DFT results

- ordered In0.25Al0.75As (P-43m), substitutional Cr impurity at the In site (CrIn), an ordered alloy: r2SCAN nearest-neighbour Cr–As distance, charge state +1 2.44 Å, Cr dopant offset from the lattice site at q = +1 0.02 Å, nearest-neighbour Cr–As distance, charge state 0 2.47 Å, Cr dopant offset from the lattice site at q = 0 0.10 Å, nearest-neighbour Cr–As distance, charge state -1 2.50 Å, Cr dopant offset from the lattice site at q = -1 0.00 Å
- ordered Ga0.875Al0.125As (F-43m), substitutional Cr impurity at the Al site (CrAl), an ordered alloy: DD-RSH-CAM (remark: this charge state isn't settled) nearest-neighbour Cr–As distance, charge state +1 2.47 Å, Cr dopant offset from the lattice site at q = +1 0.11 Å, nearest-neighbour Cr–As distance, charge state 0 2.47 Å, Cr dopant offset from the lattice site at q = 0 0.05 Å, nearest-neighbour Cr–As distance, charge state -1 2.50 Å, Cr dopant offset from the lattice site at q = -1 0.05 Å